We ran HSE06 on tetragonal La3V2O7 (I4/mmm) (remark: not the ground state) and found that its calculated band gap is 0.00 eV.
When tetragonal Cs2IrCl4IBr (I4mm) is calculated with r²SCAN, the calculated band gap is 0.00 eV.
When trigonal Be3Zn3Se4Te2 (P3m1) is calculated with M06, the calculated band gap is 2.71 eV.
When orthorhombic calcium disulfide (Pna2_1) is calculated with OFR2, the calculated band gap is 2.25 eV.
We ran SOGGA on Pb2SnZnS4 (P4/mmm) and found that its calculated band gap is 0.00 eV.
We ran HSE06 on orthorhombic Al2AsSb (Aem2) (using the Ga2AsSb cell parameters) and found that its calculated band gap is 1.63 eV.
We ran r²SCAN+rVV10+SOC on C9Fe3O9Te2 (P-1) (at 1.5 GPa) and found that its calculated band gap is 1.86 eV.
When monoclinic C2N4O4Te3 (C2/c) (+1% axial strain in the [100] direction) is calculated with HSE06+D3, the calculated band gap is 1.30 eV.
When monoclinic Nb3V2Te4 (Cm) (using the Ta2Nb3Te4 cell parameters) is calculated with HSE06, the calculated band gap is 0.00 eV.
When cubic Ba2PtNiS6 (Fm-3m) (under 3 GPa pressure) is calculated with TM, the calculated band gap is 0.00 eV.
We ran PBEsol on tetragonal Sc2Ni9Ga (P4/mmm) (+1.2% equibiaxial strain in (001)) and found that its calculated band gap is 0.00 eV.
When tetragonal TiRu2Ni (I-4m2) is calculated with PBEsol+DMFT, the calculated band gap is 0.00 eV.
When orthorhombic Ti3WN6 (Cmc2_1) (using the Zr3WN6 cell parameters) is calculated with GLLB-SC, the calculated band gap is 2.05 eV.
When monoclinic Ni2Fe (P2/m) ([010]–[001] shear strain: +3.6%) is calculated with PBEsol, the calculated band gap is 0.00 eV.
When trigonal In3AlP2Sb2 (P3m1) is calculated with mTASK, the calculated band gap is 0.21 eV.
We ran r²SCAN+SOC on Sc3Au2Zn2Sn2 (Cm) and found that its calculated band gap is 0.00 eV.